Simulation summary

| crystal | case | method | remark | mean S-Ru ICOHP (added S bonded to 3 Ru, in an hcp hollow) [eV] | mean S-Ru bond order ICOBI (added S bonded to 3 Ru, in an hcp hollow) |
|---|---|---|---|---|---|
| initially bare Ru(0001), after adsorbing 4.0 S per nm² | 0.76 nm² cell | r²SCAN+rVV10 | from a provisional projection | -3.32 | 0.54 |